[HSE06] OH on S's site in free-standing monolayer 1T-PtS2: upper limit of the stable charge-state range = 1 e, lowest accessible stable charge state q = -1 e